Simulation summary

According to r2SCAN+rVV10, the reaction O-W(NtBu)2(NMe2)* + NH3 → O-W(NtBu)(NH2)(NHtBu)(NMe2)* (addition across a double bond; following O-H* + W(NtBu)2(NMe2)2 → O-W(NtBu)2(NMe2)* + HNMe2; the grafted W is bonded to one O of the surface) on SiO2(101) (α-cristobalite, 4.9 single silanols/nm²) (1.63 nm² cell) has a change in the cell's outward dipole with the products adsorbed, from the surface before the step of 0.32 e Å.

According to r2SCAN+rVV10, the etch step (*Si)2(*SiH)Si(NH2) + H2O(g) + H2O(g) → (*Si)2Si(NH2)(OH) + *SiH2 + H2O(g) (H2O breaking the Si-Si dimer bond, with a second H2O as the proton's relay) on Si(100)-(2×1), with one NH2 and one H on each dimer, and every NH2 on the same side of the row (1.18 nm² cell) (remark: the saddle may be that of another motion) has a dipole change Δμ per cell along the outward surface normal (TS minus starting surface) of 0.19 e Å.

According to r2SCAN+rVV10, the etch step (*Ge)2GeBr2 + Br2(g) → (*Ge)GeBr3 + *GeBr (Br2 breaking the Ge-Ge back bond; once the site has reacted with 1 HBr) on (100) germanium with a 2×1 dimer reconstruction and every dimer atom singly H-terminated (1.28 nm² cell) has an outward dipole difference per cell, μ_final − μ_initial, between the surfaces after and before the step, with any gaseous product desorbed of -0.34 e Å.